Simulation summary

[DFT (PBEsol)] Ga2O3 [C2/m, #12], β-Ga2O3 structure, b < c < a, β = 104°, uniaxial compression along [001], all other stress components relaxed (remark: past the first instability in r2SCAN): true compressive stress (at 29.5% compressive strain) = 101.2 GPa, true compressive stress (at 30% compressive strain) = 92.1 GPa